DFT results

TiV2N (100) surface in P4/nmm, no. 129, 4.5 Å slab by HSE06 => density of electronic states g(E) within roughly 0.2 eV on either side of the Fermi level 0.480 states/eV per atom
WMo2CrN4 (11-20) surface in P-6m2, no. 187, 7.0 Å slab by r2SCAN => density of electronic states g(E) within roughly 0.2 eV on either side of the Fermi level 0.475 states/eV per atom